Computed values

PET-MAD-S 1.6 (machine-learned potential) run on Sn2SiGe4C (Cm) finished: bulk modulus = 76 GPa
N12 run on Mg2HfTiN4 (P2/m) finished: bulk modulus = 207 GPa
GGA-PBEsol run on Hf2ZrIn3 (Cmmm) finished: bulk modulus = 107 GPa
GGA-PBEsol run on Ni6InSb (P-6m2) finished: bulk modulus = 188 GPa